DFT results

[r2SCAN+rVV10] OsAs2 (010) covered by Al (110), coincidence cell 3 (remark: this method failed a lab check: work of separation): ideal work of separation = 1.64 J m-2
[HSE06+SOC] Si0.53125Ge0.40625Sn0.0625–SiGe (75% Ge) heterointerface, strained to Ge (110): CBO (Si0.25Ge0.75 relative to Si0.53125Ge0.40625Sn0.0625) = 0.0921 eV, VBO (Si0.53125Ge0.40625Sn0.0625 relative to Si0.25Ge0.75) = -0.143 eV, calculated band gap of Si0.53125Ge0.40625Sn0.0625 = 0.901 eV, calculated band gap of Si0.25Ge0.75 = 0.850 eV
[r2SCAN+rVV10] Fm-3m K2Se(111) on R-3m Sr3P2O8(0001): ideal work of separation = 0.973 J m-2, minimum distance across the interface d_min = 2.74 Å, interface dipole (ID) = 0.297 eV
[r2SCAN] orthorhombic C4GaTi6 [Cmcm, orthorhombic]: formation energy per atom = -0.90 eV/atom
[r2SCAN+rVV10] tetragonal Bi2OSr4 [I4mm, tetragonal]: net spin moment = 0.00 μB per atom
[r2SCAN+rVV10] VTc (110) covered by Sn (100): ideal work of separation = 3.04 J m-2, minimum distance across the interface d_min = 2.72 Å, work function of Sn minus that of VTc = -0.661 eV
[r2SCAN+rVV10] Pm-3m TiRu(100) on 4H SiC(10-10) (remark: this method failed a lab check: work of separation): ideal work of separation = 3.99 J m-2
[r2SCAN+rVV10] monolayer InSe on Cu(111): rigid work of separation = 0.865 J m-2, interlayer distance = 2.30 Å, WF of the contact = 4.71 eV, sheet-induced vacuum level shift = -0.307 eV
[r2SCAN+rVV10 with HSE06 band edges] film of Pd (111) on AgCd2GaS4 (100) (remark: this method failed a lab check: a barrier's change between two metals on one substrate): electron barrier height = 0.532 eV, hole barrier height = 1.69 eV
[r2SCAN+rVV10 with HSE06 band edges] film of Ta2C (0001) on Ca2Al2O5 (110) (remark: this method failed a lab check: a barrier's change between two metals on one substrate): electron barrier height = 3.59 eV, hole barrier height = 1.70 eV
[r2SCAN+rVV10] I41md TaAs(103) on Cc Cu2SiSe3(010) (remark: this method failed a lab check: work of separation): ideal work of separation = 0.715 J m-2
[r2SCAN+rVV10] rhombohedral Al2O3 (01-12) covered by CdP2 (010), coincidence cell 2: ideal work of separation = 0.591 J m-2, minimum distance across the interface d_min = 2.39 Å, interface dipole (ID) = -0.0877 eV
[r2SCAN+rVV10 with HSE06 band edges] Fd-3m La2Zr2O7(110) on I-42d CuGaS2(110): VBO (La2Zr2O7 relative to CuGaS2) = -2.11 eV, CBO (La2Zr2O7 relative to CuGaS2) = 1.26 eV
[r2SCAN+rVV10] K2S3 (010) covered by Co2Si (001), coincidence cell 3 (remark: this method failed a lab check: work of separation): ideal work of separation = 2.29 J m-2
[r2SCAN+rVV10] R-3c Zr3O(0001) on Cmc21 Mg2PN3(100): minimum distance across the interface d_min = 2.22 Å, interface dipole (ID) = 2.68 eV
[r2SCAN+rVV10] Cu6Sn5 (001) covered by In (110), coincidence cell 3: ideal work of separation = 1.52 J m-2, minimum distance across the interface d_min = 2.59 Å, work function of In minus that of Cu6Sn5 = -0.429 eV
[r2SCAN+rVV10 with HSE06 band edges] Cu (001)/bixbyite-structured In2O3 (110) stack: electron barrier height = -0.0376 eV
[r2SCAN+rVV10] ferroelectric orthorhombic ZrO2 (100) covered by Ca2V2O7 (101), coincidence cell 2: ideal work of separation = 1.12 J m-2, minimum distance across the interface d_min = 1.94 Å, interface dipole (ID) = -1.08 eV
[r2SCAN+rVV10] monoclinic Ga2O3 (100) covered by FeAs2 (101), coincidence cell 2: ideal work of separation = 0.615 J m-2, minimum distance across the interface d_min = 2.48 Å, interface dipole (ID) = 0.263 eV
[r2SCAN+rVV10] AlWO4 (20-1) covered by AgGaSe2 (101): ideal work of separation = 0.737 J m-2, minimum distance across the interface d_min = 1.98 Å, interface dipole (ID) = -0.0269 eV
[r2SCAN+rVV10 with HSE06 band edges] film of Ti5Te4 (110) on CaO2 (001) (remark: this method failed a lab check: a barrier's change between two metals on one substrate): electron barrier height = 4.33 eV, hole barrier height = 0.784 eV
[r2SCAN+rVV10] CoB (210) covered by NbAu2 (11-20): ideal work of separation = 3.81 J m-2, minimum distance across the interface d_min = 2.18 Å, work function of NbAu2 minus that of CoB = 0.00574 eV
[r2SCAN+rVV10] BeAl2O4 (101) covered by Cu3Au (100), coincidence cell 2 (remark: this method failed a lab check: work of separation): ideal work of separation = 1.41 J m-2
[r2SCAN+rVV10] P63/mmc Sr(10-11) on Pmmn Cu3Sn(001): ideal work of separation = 1.87 J m-2, minimum distance across the interface d_min = 3.03 Å, work function of Sr minus that of Cu3Sn = -2.05 eV